First-principles data

AsF6K (space group #166), (10-10)-oriented surface, F (out of 3 F) termination above 2 F (out of 3 F) and KAs, from the bulk band edges | r2SCAN | E_vac − E_VBM 10.1 eV